First-principles data

| Compound | Space group | System | measured | Theory | Result |
|---|---|---|---|---|---|
| HfWO4 | Cmmm | - | - | r²SCAN | cell volume per atom 11.9 Å³ per atom |
| Li2ZrN2 | P-3m1 | neutral N vacancy, 45-atom cell | - | PBE | mean outward relaxation of the nearest neighbours around the defect 0.097 angstrom; maximum host-atom displacement 0.125 angstrom |
| NaLiTaNbO₆ | R3, #146 | - | - | PBE | D_calc 5.678 g/cm^3; average distance from each atom to its closest neighbor 1.980 angstrom; a-axis length 5.389 angstrom; cell length c 13.94 angstrom; mean nearest-neighbour (NN) distance of lithium for a coordination number of 6 2.239 angstrom; mean nearest-neighbour (NN) distance of sodium for a coordination number of 6 2.432 angstrom |
| MoSe2 | - | sheet | - | HSE03 | EA 3.90 eV |
| ordered Ga₀.₆Al₀.₄As | Cm, #8 | - | Ga0.6Al0.4As (alloy, F-43m): band gap 1.92 eV (film, 296 K, band-edge photoluminescence peak energy, composition by AES) | PBEsol | theoretical width of the largest electronic gap close to EF 0.654 eV; theoretical energy gap between occupied and unoccupied states 0.654 eV |
| ordered Ge₀.₅Si₀.₅O₂ | P2₁, #4 | (001) surface plane, 14.3 Å thick film | - | PBE | ionization potential (IP) 8.07 eV |
| MoSi2C3 | Imm2 | - | - | SevenNet-l3i5 (machine-learned potential) | G_VRH 74.74 GPa; modulus of elasticity (Hill average) 204.1 GPa; Hill-averaged Poisson ratio 0.365; polycrystalline longitudinal elastic wave velocity vl 8.714 km/s; transverse sound velocity vt of the polycrystalline aggregate 4.016 km/s; θD from elastic constants 601.4 K |
| SnSi6C7 | R3m | - | - | GFN1-xTB (tight binding) | theoretical width of the largest electronic gap close to EF 1.771 eV; theoretical energy gap between occupied and unoccupied states 1.771 eV |